First-principles data

With SevenNet-l3i5 (machine-learned potential), we obtain for MgGeO$_3$ ilmenite a ΔH$_f$ of -2.1 eV/atom. When MgGeO3 (phase not stated) is measured, the formation enthalpy is -2.5046 eV/atom (298 K). Calculations on SnSi3C4 (P-43m) with PET-OMat-S (machine-learned potential) yield a ΔH$_f$ of 0.1 eV/atom. With DFT (LDA), we obtain for an atomically thin sheet of α-TiBr$_3$ (1 layer) (remark: doubtful: it includes the strain energy of another functional's geometry) a ΔH$_f$ of -1.5 eV/atom. Calculations on ZrSnGe2O8 (C222) with WC (remark: doubtful: it includes the strain energy of another functional's geometry) yield a ΔH$_f$ of -2.1 eV/atom.